At the DFT-HSE06 level, trigonal CsRb2Cl3 in P-3m1, trigonal shows a calculated lowest direct bandgap of 6.31 eV and a calculated band gap with SOC of 6.27 eV. At the DFT-HSE06 level, trigonal NaAgCu2Se2 in P-3m1, trigonal shows a calculated lowest direct bandgap of 0.60 eV, a calculated band gap with SOC of 0.46 eV and a calculated SOC-corrected minimum direct gap of 0.57 eV. At the DFT-HSE06 level, monoclinic AsN4S4F5 in P21/m, monoclinic shows a calculated lowest direct bandgap of 2.64 eV and a calculated band gap with SOC of 2.19 eV. At the DFT-HSE06 level, monoclinic Na2Li2CoTeO6 in C2, monoclinic shows a calculated lowest direct bandgap of 3.63 eV and a calculated band gap with SOC of 3.60 eV. According to DFT-HSE06, cubic Cs2SrHgCl6 in Fm-3m, cubic has a calculated lowest direct bandgap of 4.59 eV, a calculated band gap with SOC of 4.12 eV and a calculated SOC-corrected minimum direct gap of 4.55 eV. According to DFT-HSE06, Fr2CuCrS4 in Fddd has a calculated lowest direct bandgap of 1.17 eV. At the DFT-HSE06 level, orthorhombic SrYGa3O7 in Cmm2, orthorhombic shows a calculated lowest direct bandgap of 4.99 eV and a calculated band gap with SOC of 4.98 eV. According to DFT-HSE06, SbOF in P21/c has a calculated lowest direct bandgap of 4.51 eV, a calculated band gap with SOC of 4.34 eV and a calculated SOC-corrected minimum direct gap of 4.43 eV. According to DFT-r2SCAN, Rb3PaGe2O8 in P-3m1 has a calculated lowest direct bandgap of 2.95 eV and a calculated band gap with SOC of 2.83 eV. At the DFT-HSE06 level, rhombohedral CaPbLa2O6 in R3, rhombohedral shows a calculated lowest direct bandgap of 4.15 eV, a calculated band gap with SOC of 3.79 eV and a calculated SOC-corrected minimum direct gap of 4.13 eV. At the DFT-HSE06 level, CuCo2O4 in I41/amd shows a calculated lowest direct bandgap of 2.61 eV. Measurements on CuCo2O4 (spinel, Fd-3m) find an optical gap of 1.38 eV (powder, direct transition, 32 nm crystallites, diffuse reflectance). At the DFT-HSE06 level, PbB4O7 in Pmn21 shows a calculated lowest direct bandgap of 6.32 eV, a calculated band gap with SOC of 5.06 eV and a calculated SOC-corrected minimum direct gap of 5.64 eV. At the DFT-HSE06 level, monoclinic Ba2Cu3O6 in P2/m, monoclinic shows a calculated lowest direct bandgap of 1.68 eV. At the DFT-HSE06 level, trigonal RaScAtO6 in P312, trigonal shows a calculated lowest direct bandgap of 2.61 eV, a calculated band gap with SOC of 2.59 eV and a calculated SOC-corrected minimum direct gap of 2.59 eV. According to DFT-HSE06, monoclinic CsRb(IO3)2 in Pm, monoclinic has a calculated lowest direct bandgap of 4.06 eV, a calculated band gap with SOC of 3.98 eV and a calculated SOC-corrected minimum direct gap of 3.98 eV. At the DFT-HSE06 level, hexagonal cesium dithionate in P63mc, hexagonal shows a calculated lowest direct bandgap of 6.95 eV and a calculated band gap with SOC of 6.95 eV. According to DFT-HSE06, C12H18O5 in Pc has a calculated lowest direct bandgap of 4.70 eV and a calculated band gap with SOC of 4.70 eV. According to DFT-HSE06, Ba3Gd2O5Br2 in I4/mmm has a calculated lowest direct bandgap of 4.87 eV. According to DFT-HSE06, YbBi2O4Br in P4/mmm has a calculated lowest direct bandgap of 2.71 eV. According to GW (G0W0@r²SCAN), kilchoanite (tricalcium disilicate) has a calculated lowest direct bandgap of 7.81 eV, a Z_VBM of 0.80 and a spectral weight of the quasiparticle peak at the CBM of 0.87. According to r²SCAN+rVV10, monoclinic AuGa2Cl8 in C2/m, monoclinic has a calculated lowest direct bandgap of 0.89 eV and a calculated band gap with SOC of 0.83 eV. According to r²SCAN+rVV10, monoclinic C7H3Li2NO4 in C2/c, monoclinic has a calculated lowest direct bandgap of 3.48 eV. According to DFT-HSE06, monoclinic CaMg2I6 in C2/m, monoclinic has a calculated lowest direct bandgap of 4.47 eV, a calculated band gap with SOC of 4.12 eV and a calculated SOC-corrected minimum direct gap of 4.12 eV. At the DFT-HSE06 level, rhombohedral sodium hexachloroplumbate in R-3, rhombohedral shows a calculated lowest direct bandgap of 2.91 eV, a calculated band gap with SOC of 2.93 eV and a calculated SOC-corrected minimum direct gap of 2.93 eV. According to DFT-HSE06, triclinic YNb2O5N in P1, triclinic has a calculated lowest direct bandgap of 3.92 eV and a calculated band gap with SOC of 3.91 eV. According to DFT-HSE06, triclinic RbCu2UBr8 in P-1, triclinic has a calculated lowest direct bandgap of 0.23 eV. At the DFT-HSE06 level, KNa3Ag2As2 in Pm shows a calculated lowest direct bandgap of 1.52 eV and a calculated band gap with SOC of 1.18 eV. According to DFT-HSE06, ZnSn2O5 in Cmcm has a calculated lowest direct bandgap of 2.97 eV, a calculated band gap with SOC of 2.75 eV and a calculated SOC-corrected minimum direct gap of 2.98 eV. At the DFT-HSE06 level, tetragonal CsBaPuO4 in I4mm, tetragonal shows a calculated lowest direct bandgap of 3.11 eV. According to DFT-HSE06, Na2Te in Fm-3m has a calculated lowest direct bandgap of 2.93 eV, a calculated band gap with SOC of 2.67 eV and a calculated SOC-corrected minimum direct gap of 2.67 eV. At the DFT-HSE06 level, CaAgTeF in P4/nmm shows a calculated lowest direct bandgap of 2.17 eV, a calculated band gap with SOC of 1.94 eV and a calculated SOC-corrected minimum direct gap of 1.94 eV. According to DFT-HSE06, monoclinic Y2Br2Cl in C2/m, monoclinic has a calculated lowest direct bandgap of 1.29 eV and a calculated band gap with SOC of 1.21 eV.